Calculated properties

Calculations on W_Al in sapphire (aluminum oxide) with r²SCAN with HSE06 band edges (remark: spin-orbit coupling matters here, and is left out; less sure for a partly filled d or f shell; an unsure finite-size correction; the host's gap may be too narrow) yield a charge-state transition level (3+/2+) referenced to the VBM of 2.41 eV and a charge-state transition level (3+/2+) under the CBM of 5.70 eV.
Calculations on Te_O in monoclinic hafnia (O site with 4 Hf ligands, mean bond length 2.20 Å, net spin moment 1 μB when the charge is +3 and 0 μB when it is +2, metastable geometry at charge +2) with HSE06 hybrid DFT (remark: it has rearranged away from the named sites; one charge is never the lowest (negative U)) yield a charge-state transition level (3+/2+) referenced to the VBM of 2.37 eV and a charge-state transition level (3+/2+) under the CBM of 3.35 eV.